Compound & Space group & Method & Remark & Stiffness matrix element C33 [GPa] & Stiffness matrix element C44 [GPa] & Stiffness matrix element C66 [GPa] & observed \\
\hline
diamond cubic Si & - & revPBE+D3 & D3 may have made this false & 158 & 77.9 & 77.9 & C33 165.7 GPa (single crystal, literature standard; sample axes, axes 1 and 2 not cube axes), C44 79.51 GPa (single crystal, 298 K, pure, ultrasonic) \\
stolzite (PbWO4) & - & optB88-vdW & - & 94.6 & 25.8 & 40.9 & - \\
Nb4AlC3 & P63/mmc & vdW-DF3-opt2 & - & 351 & 165 & 153 & - \\
AlB2-type HfB2 & - & AM05 & - & 481 & 282 & 281 & - \\
fluorite-type BaF2 & - & PBE+D3 & - & 89.7 & 23.9 & 23.9 & C44 25.4 GPa (CaF2 type, single crystal, 298 K) \\
rock salt PdH & - & OFR2 & - & 222 & 61.2 & 61.2 & - \\
LiCaAlF6 & P-31c & revPBE & - & 94.9 & 40.0 & 33.2 & - \\
spinel-type K2Zn(CN)4 & - & DFT-PBEsol & - & 26.0 & 3.8 & 3.8 & - \\
MgO & Fm-3m & HSEsol & - & 326 & 158 & 158 & C44 148 GPa (periclase, single crystal, 298 K) \\
bcc Fe & Im-3m & vdW-DF2 & - & 230 & 72.3 & 72.3 & C44 116 GPa (bcc, 250 K) \\
alunite (KAl3(SO4)2(OH)6) & - & PBE0 & - & 58.8 & 36.8 & 67.7 & - \\
MnWO4 & P2/c & DFT-PBEsol & - & 273 & 69.1 & 46.3 & - \\